Calculated properties

Crystal, System, Method, Remark, ⁷¹Ga C_Q [MHz]
amorphous InGaZnO₄ generated with a cooling rate of 270 K/ps, "Ga atom (bonded to 4 O; 3.64 Å from the defect) at an O vacancy holding two H (charge +2; as one H on metal and a hydroxyl; the missing O was bonded to 2 In and 2 Ga; nearest metals Ga at 1.8 Å, In at 2.0 Å, Ga at 2.4 Å, In at 2.6 Å and In at 3.7 Å)", LAK on r2SCAN geometries, such values missed their lab check; a learned potential made the glass, -18.1